Crystal & Symmetry & Case & Theory & Remark & Result \\
\hline
SrLa$_{3}$ZnGa$_{5}$ & Amm2, orthorhombic & - & r²SCAN & - & net magnetization 0.06 μ_B/atom \\
SrPbO$_{2}$F$_{2}$ & P$\bar{4}$m2, tetragonal & - & r²SCAN & - & volume 14.7 A^3/atom \\
CeIr2Si2 & I4/mmm & (001) surface & r²SCAN & - & E$_{surf}$ 1.54 J m-2 \\
GaP grown in a hydrogen ambient (10^−2 bar, 1000 °C, anion share 0.8) with Mg at a doping level of 10^18.9 cm⁻³ and given a post-growth anneal at 500 °C & - & - & VASP (PBEsol) & in holes, at the solubility limit & log₁₀(doping limit/cm⁻³) 19.38 \\
SrAl$_{2}$Se$_{4}$ & Cccm, orthorhombic & - & r²SCAN & - & computed energy band gap 3.69 eV \\
HfPd (010) surface & Cmcm, orthorhombic & - & r²SCAN & - & E$_{surf}$ 1.72 J m-2 \\
HfZr$_{2}$ (11$\bar{1}$) surface & C2/m, monoclinic & - & r²SCAN & - & E$_{surf}$ 1.93 J m-2 \\
CN|Ge1Si1Ge2Si1|CN at −3% strain with 8.3×10¹² electrons per cm² & - & - & Quantum ESPRESSO (PBE, charged gate) & - & Stark contribution to the band-gap shift -49 meV; gate bias (V$_{G}$) -2.80 V; capacitance equivalent thickness 1.81 nm \\
Si: the Si(001) surface with 3 Si added, structure b72a65 & - & - & our DFT code (PBEsol) & - & energy relative to the starting structure 0.88 eV \\
Ca$_{2}$OsIr & Fm$\bar{3}$m, cubic & non-spin-polarized & r2SCAN+rVV10 & - & volume 19.2 A^3/atom \\
Ba2MgTeO6 & Fm-3m & - & r2SCAN+rVV10 & - & formation energy per atom -2.61 eV atom⁻¹ \\
Cu on Pd(100) (strain −2%, substrate temperature 400 K, deposition rate 2 ML/s) & - & - & VASP (PBE) & - & terrace diffusion barrier 0.631 eV; E$_{a}$ for step descent 0.490 eV; log10 of the number of islands per cm² 12.86; fraction of the seed layer still exposed at 1 ML 1.84 %; atoms embedded in the seed layer by exchange 0.0 % \\
H$_{2}$O adsorbed on MgO(001) under −1% strain & - & - & VASP (PBE-D3) & - & E$_{bind}$ 0.513 eV \\
HgZn$_{3}$S$_{4}$ & I$\bar{4}$2m, tetragonal & - & r2SCAN+rVV10 & - & volume 20.7 A^3/atom \\
KNa$_{2}$RhH$_{4}$ & I4/m, tetragonal & - & r²SCAN & - & net magnetization 0.00 μ_B/atom \\
Pr2Pt4P3 & I-4m2 & - & r²SCAN & - & volume 18.5 A^3/atom \\